[ωB97X-D3(BJ)] gaseous SiCl3(iPr-amd)⁻, doublet, anion of: trichloro(N,N'-diisopropylacetamidinato)silane: shortest center-to-ligand Si-Cl distance = 2.123 angstrom, maximum Si–Cl distance (central atom to ligand) = 2.175 angstrom, centre-to-ligand Si–N distance = 1.780 angstrom, smallest angle between two Si–Cl bonds at the same Si atom = 89 deg, largest chlorine–silicon–chlorine bond angle = 100 deg, minimum Cl-Si-N angle = 93 deg